DFT results

[LAK on r2SCAN geometries] low-density a-InGaZnO4 (ρ = 4.75 g/cm³), O atom (bonded to 2 In and 2 Zn; 2.80 Å from the defect) at an O vacancy holding two H (charge 0; as two H on metals; the missing O was bonded to 2 In, 1 Ga and 1 Zn; nearest metals In at 2.0 Å, Ga at 2.3 Å, In at 2.5 Å, Zn at 2.5 Å and Zn at 3.4 Å) (remark: such values missed their lab check; a learned potential made the glass; the sign means little, as η is near 1): quadrupole coupling C_Q of ¹⁷O = 1.79 MHz